Simulation summary

P15S2 (space group Pc)
functional: r²SCAN+rVV10
calculated offset of the lowest direct gap above the band gap E_g in a free-standing single layer: 0.00 eV
depth of the highest occupied state below the vacuum level in an isolated layer: 5.33 eV
vacuum potential step across an isolated monolayer: 0.05 eV
calculated band gap increase from bulk to freestanding monolayer: 0.64 eV
2D magnetization M_2D of a freestanding layer: 0 μB per nm²

Cd2SnGeP4 (space group I-4)
functional: r²SCAN
density ρ: 4.68 g/cc
energy above the lowest-energy combination of other phases: 4 meV/atom
energy of cohesion: 3.02 eV atom⁻¹

cubic CdO2
functional: HSEsol
calculated min. direct gap: 3.08 eV
calculated band gap including spin-orbit coupling: 3.04 eV
density ρ: 6.60 g/cc
energy above the lowest-energy combination of other phases: 163 meV/atom

MgZn2Te3 (space group I-4m2)
functional: a fit to the RPA's screening (on r²SCAN's bands)
screening parameter μ: 1.14 Å⁻¹

GaSnF7 (space group P21)
functional: r²SCAN+rVV10
net magnetization: 0.0 Bohr magnetons per atom

HgZn3Te4 (space group I-42m), (102) surface
functional: r²SCAN+rVV10
valence band maximum below the vacuum level: 5.3 eV

Cu6GaGe (space group Pmm2)
functional: r²SCAN
net magnetization: 0.0 Bohr magnetons per atom

CdZnGe2P4 (space group I-4)
functional: r²SCAN
density ρ: 4.38 g/cc
energy above the lowest-energy combination of other phases: 12 meV/atom
energy of cohesion: 3.20 eV atom⁻¹

Ca12NiCu11As12 (space group P-62m)
functional: HSE
formation energy: -0.9 eV atom⁻¹

Cu2HgSiSe3S (space group Cm), (110) surface
functional: r²SCAN+rVV10
remark: about 0.4 eV more on a face of like energy; a learned potential puts a cut that couldn't be used 0.11 J/m² lower
semilocal EA: 4.50 eV
semi-local DFT ionization potential (IP): 4.88 eV

Ba5Bi2Te2 (space group P21/c)
functional: r²SCAN+rVV10
bulk modulus B: 24 GPa

HgMo7Si14N28 (space group P-6)
functional: r²SCAN
cell volume per atom: 14 Å³ per atom

Sm4Re3Al5 (space group P21)
functional: r²SCAN
cell volume per atom: 20 Å³ per atom

Zn2P2O7 (space group C2/c)
functional: r²SCAN
rigidity modulus: 48 GPa
Young's modulus: 119 GPa

Be3N2 (space group R-3c)
functional: r²SCAN
formation energy: -1.0 eV atom⁻¹
experimental value: Be3N2 (Ia-3): formation enthalpy = -134.5 kcal/mol, or -1.166 eV/atom (298 K)

Na3TaSe4 (space group I-43m)
functional: r²SCAN+rVV10
density ρ: 4.64 g/cc
energy above the lowest-energy combination of other phases: 23 meV/atom
energy of cohesion: 3.96 eV atom⁻¹

Ag2MnTeO6 (space group Imma)
functional: r²SCAN+U+rVV10
density ρ: 6.61 g/cc
energy above the lowest-energy combination of other phases: 55 meV/atom

CuGe10MoTe8Se4 (space group P3m1), (20-21) surface
functional: r²SCAN+rVV10
E_surf: 0.5 J m-2

tetragonal Al2S3
functional: HSE06+D3
net magnetization: 0.0 Bohr magnetons per atom

Ba8Bi8AtCl39 (space group P1)
functional: HSEsol
calculated min. direct gap: 3.17 eV
density ρ: 3.87 g/cc
energy above the lowest-energy combination of other phases: 72 meV/atom

(CH4)(S8)2 (space group P-4)
functional: r²SCAN+rVV10
density ρ: 1.86 g/cc
energy above the lowest-energy combination of other phases: 11 meV/atom
energy of cohesion: 3.21 eV atom⁻¹

TiW2Au (space group P4/nmm), (001) surface
functional: r²SCAN
remark: on (001), next to Au
r²SCAN barrier height E_b for dissociative chemisorption of gaseous H2O: 0.92 eV
r²SCAN barrier height ΔE‡ for dissociating adsorbed H2O: 1.24 eV
r2SCAN transition-state energy for H2O dissociation: 0.92 eV
H2O dissociated-state energy with the fragments next to each other (r2SCAN meta-GGA): 0.31 eV

NdTiO3Cl (space group C2/m), (001) surface
functional: r²SCAN
remark: 4f levels left out
valence band maximum below the vacuum level: 7.5 eV

W2AlB4 (space group Immm)
functional: r²SCAN
net magnetization: 0.0 Bohr magnetons per atom